Simulation summary

| compound | system | method | remark | result |
|---|---|---|---|---|
| silicon dangling bond with three oxygen back bonds near the interface between SiO2 and the polar surfaces of 4H-SiC | 4.6 Å into the amorphous SiO2 from interface 1, the Si face, (0001), of 4H-SiC against SiO2, total charge 0, reaction: Si• + H2O → Si-OH + H | r2SCAN | one path at one site in one model; a higher saddle may be missing; more than one step, with one saddle converged; not checked against measurements | E_TS − E_IS 0.59 eV; energy of the transition state relative to the final state 1.07 eV |
| an O vacancy near the interface of HfO2 on Ge(001) | 0.4 Å into the amorphous HfO2 from interface 1, the upper (001) face of Ge against HfO2, total charge +1, reaction: H in the O vacancy → the vacancy + H on a nearby anion | HSE06 | one path at one site in one model; may include a change elsewhere in the stack; not checked against measurements | E_TS − E_IS 0.71 eV; energy of the transition state relative to the final state 2.12 eV; reaction energy, ΔE -1.41 eV |
| V_O defect in the interface region of Si4O5N2 on Si(001) | 0.3 Å into the amorphous Si4O5N2 from interface 1, total charge 0, reaction: Si-Si + HF → Si-F + H-Si | HSE06 | one path at one site in one model; the reactants have a lower arrangement; not checked against measurements | E_TS − E_IS 0.47 eV; reaction energy, ΔE -2.30 eV |
| host Ga-O bond close to the interface of an amorphous Al2O3 film on amorphous InGa3Zn2O8 | 0.9 Å into the amorphous InGa3Zn2O8 from interface 2, total charge 0, reaction: Ga-O + H2O → Ga-OH + H-O | HSE06 | one path at one site in one model; the reactants have a lower arrangement; not checked against measurements | E_TS − E_IS 0.16 eV; reaction energy, ΔE -0.67 eV |
| SiO2 on Si0.75Ge0.25(001) strained to Si | Si dangling bond (backed by two Si and one Ge, a centre of the Pb family) near the interface, 0.9 Å into the Si0.75Ge0.25 from interface 1, total charge 0, reaction: Si-H → bare Si + H in a nearby bond | RPBE | one path at one site in one model; more than one step, with one saddle converged; the same calculation in HSE06 missed its lab check | E_TS − E_IS 2.32 eV |
| an O vacancy near the interface of amorphous SiO2 on amorphous InGaZnO4 | 1.6 Å into the amorphous SiO2 from interface 1, total charge +1, reaction: H in the O vacancy → the vacancy + H on a nearby anion | r2SCAN | one path at one site in one model; may include a change elsewhere in the stack; not checked against measurements | E_TS − E_IS 2.04 eV; energy of the transition state relative to the final state 2.20 eV; reaction energy, ΔE -0.16 eV |
| N dangling bond (backed by three Ga) near the interface of Si3N4 on the polar faces of GaN | 0.8 Å into the GaN from interface 2, the N face, (000-1), of GaN against Si3N4, total charge 0, reaction: N-H + H′2 → N-H′ + HH′ | r2SCAN | one path at one site in one model; more than one step, with one saddle converged; not checked against measurements | E_TS − E_IS 1.76 eV; energy of the transition state relative to the final state 1.76 eV |
| Ge dangling bond with two Ge and one Si back-bond near the SiO2/Si0.25Ge0.75(001) interface, the Si0.25Ge0.75 relaxed | 0.5 Å into the Si0.25Ge0.75 from interface 2, total charge 0, reaction: Ge• + H2 → Ge-H + H | HISS | one path at one site in one model; the released atom ends up bonded, not free; the reactants have a lower arrangement; the same calculation in HSE06 missed its lab check | E_TS − E_IS 0.48 eV; reaction energy, ΔE -0.77 eV |
| nitrogen vacancy (V_N) in the vicinity of the Al2SiO5/GaN(0001) interface | 1.5 Å into the GaN from interface 1, the Ga face, (0001), of GaN against Al2SiO5, total charge +2, reaction: H in the N vacancy → the vacancy + H on a nearby anion | r2SCAN | one path at one site in one model; not checked against measurements | E_TS − E_IS 2.09 eV; energy of the transition state relative to the final state 1.28 eV; reaction energy, ΔE 0.81 eV |
| a Ga dangling bond (backed by two As and one O) near the interface of Al2O3 on cation-terminated In0.5Ga0.5As(001) | 0.5 Å into the In0.5Ga0.5As from interface 2, the lower cation-terminated (001) face of In0.5Ga0.5As against Al2O3, total charge 0, reaction: Ga-H + H′2 → Ga-H′ + HH′ | HISS | one path at one site in one model; the reactants have a lower arrangement; not checked against measurements | E_TS − E_IS 0.24 eV; reaction energy, ΔE -0.65 eV |
| twofold-coordinated N with a dangling bond (bonded to two Si) near Si3N4/Al0.25Ga0.75N interfaces on polar Al0.25Ga0.75N faces | 3.3 Å into the amorphous Si3N4 from interface 2, the N face, (000-1), of Al0.25Ga0.75N against Si3N4, total charge +1, reaction: N-H + H on an anion → bare N + H2 | r2SCAN | one path at one site in one model; a lower spin state wasn't relaxed; not checked against measurements | E_TS − E_IS 5.13 eV |
| near-interface Si dangling bond with three O neighbours in SiO2/Si(001) (model 2) | 2.6 Å into the amorphous SiO2 from interface 1, total charge 0, reaction: Si• + HF → Si-F + H | HISS | one path at one site in one model; the released atom ends up bonded, not free; may include a change elsewhere in the stack; the reactants have a lower arrangement; not checked against measurements | E_TS − E_IS 0.43 eV |
| regular Ge-Ge bonding site near the interface of Ge(001) with GeO2 | 1.1 Å into the Ge from interface 1, total charge 0, reaction: among the atoms of Ge-Ge + NH3, a step that breaks Ge-Ge, Ge-Ge, Ge-N and N-H and forms Ge-H, Ge-N and Ge-H | HISS | one path at one site in one model; a more direct path may be much lower; not checked against measurements | E_TS − E_IS 3.38 eV; energy of the transition state relative to the final state 0.58 eV |
| O vacancy near the SiO2/GaN interface, polar faces of GaN | 3.0 Å into the amorphous SiO2 from interface 1, the Ga face, (0001), of GaN against SiO2, total charge 0, reaction: Si-Si + H2 → Si-H + H-Si | r2SCAN+rVV10 | one path at one site in one model; may include a change elsewhere in the stack; not checked against measurements | E_TS − E_IS 2.52 eV; energy of the transition state relative to the final state 2.60 eV; reaction energy, ΔE -0.08 eV |
| trivalent silicon center bonded to two Si and one O near the interface of (001) silicon with a SiO2 interlayer capped by HfO2 (model 2) | 0.5 Å into the Si from interface 4, the lower (001) face of Si against SiO2, total charge 0, reaction: Si• + H2 → Si-H + H | HISS | one path at one site in one model; the released atom ends up bonded, not free; the same calculation in HSE06 missed its lab check | E_TS − E_IS 1.06 eV; energy of the transition state relative to the final state 1.40 eV; reaction energy, ΔE -0.34 eV |
| host Si-O bond close to the interface of an amorphous HfO2 film on amorphous SiO2 | 1.3 Å into the amorphous SiO2 from interface 1, total charge 0, reaction: Si-O + HF → Si-F + H-O | HSE06 | one path at one site in one model; an end point may not be fully relaxed; more than one step, with one saddle converged; the path dips below its start; not checked against measurements | E_TS − E_IS 1.33 eV |
| Si dangling-bond defect backed by Ge, O and Si, one each, near the interface of HfO2/SiO2 on Si0.75Ge0.25(001) strained to Si | 0.6 Å into the Si0.75Ge0.25 from interface 1, the upper (001) face of Si0.75Ge0.25 against SiO2, total charge 0, reaction: Si-F + H2O → Si-OH + HF | r2SCAN+rVV10 | one path at one site in one model; more than one step, with one saddle converged; not checked against measurements | E_TS − E_IS 3.17 eV; energy of the transition state relative to the final state 1.31 eV |
| regular Al-O bond near the interface of amorphous Al2O3 on cubic bixbyite (Ia3̄) In2O3(001) | 2.8 Å into the amorphous Al2O3 from interface 1, total charge 0, reaction: Al-O + H2 → Al-H + H-O | HISS | one path at one site in one model; the bonds that change differ from those named; not checked against measurements | E_TS − E_IS 0.99 eV; energy of the transition state relative to the final state 0.84 eV; reaction energy, ΔE 0.15 eV |
| Ge dangling bond with three Ge back-bonds in the near-interface region of Ge(001) covered by Al2O3 | 0.7 Å into the Ge from interface 1, the upper (001) face of Ge against Al2O3, total charge 0, reaction: among the atoms of Ge• + HF, a step that breaks Ge-Ge and O-H and forms Ge-H and Ge-O | HISS | one path at one site in one model; a more direct path may be much lower; not checked against measurements | E_TS − E_IS 1.91 eV; energy of the transition state relative to the final state 0.08 eV |
| Si dangling bond with three Si back-bonds in the near-interface region of Si(001) covered by Si2N2O | 1.0 Å into the Si from interface 2, total charge 0, reaction: Si• + HF → Si-F + H | r2SCAN | one path at one site in one model; a route with other bond changes is lower; the released atom ends up bonded, not free; not checked against measurements | E_TS − E_IS 1.04 eV; energy of the transition state relative to the final state 1.62 eV |
| regular O atom near the a-HfO2/a-InGaZn4O7 interface | 6.6 Å into the amorphous InGaZn4O7 from interface 2, total charge +1, reaction: O-H → H on another O, sought towards the channel's middle | HISS | one path at one site in one model; not checked against measurements | E_TS − E_IS 0.26 eV; energy of the transition state relative to the final state 0.49 eV; reaction energy, ΔE -0.23 eV |
| an O vacancy near the interface of amorphous HfO2 on amorphous In3GaZn2O8 | 2.9 Å into the amorphous In3GaZn2O8 from interface 1, total charge 0, reaction: the O vacancy + H2 → 2 H on its cations | r2SCAN | one path at one site in one model; the reactants have a lower arrangement; not checked against measurements | E_TS − E_IS 1.11 eV; reaction energy, ΔE -0.04 eV |
| a-Al2O3/a-In3GaZn2O8 interface with a nearby oxygen vacancy | 5.2 Å into the amorphous Al2O3 from interface 1, total charge +1, reaction: H in the O vacancy → the vacancy + H on a nearby anion | HISS | one path at one site in one model; may include a change elsewhere in the stack; not checked against measurements | E_TS − E_IS 3.81 eV; energy of the transition state relative to the final state 1.48 eV; reaction energy, ΔE 2.32 eV |
| regular O atom near the a-Al2O3/a-InGaZn4O7 interface | 1.0 Å into the amorphous InGaZn4O7 from interface 1, total charge +1, reaction: among the atoms of O-H, a step that breaks Zn-O and O-H and forms In-O and O-H | r2SCAN | one path at one site in one model; a more direct path may be much lower; not checked against measurements | E_TS − E_IS 0.68 eV; energy of the transition state relative to the final state 0.07 eV |
| interfacial Ge dangling bond (Si₂Ge back-bonds) at SiO2 on unstrained Si0.5Ge0.5(001) | 0.9 Å into the Si0.5Ge0.5 from interface 1, total charge 0, reaction: Ge• + H2 → Ge-H + H | LC-ωPBE | one path at one site in one model; the released atom ends up bonded, not free; the same calculation in HSE06 missed its lab check | E_TS − E_IS 1.31 eV; energy of the transition state relative to the final state 1.25 eV; reaction energy, ΔE 0.05 eV |
| Si2=N• dangling bond near the Si3N4/Si(001) interface | 0.1 Å into the amorphous Si3N4 from interface 1, total charge 0, reaction: N-H → bare N + H in a nearby bond | HISS | one path at one site in one model; not checked against measurements | E_TS − E_IS 2.71 eV; energy of the transition state relative to the final state 0.96 eV; reaction energy, ΔE 1.74 eV |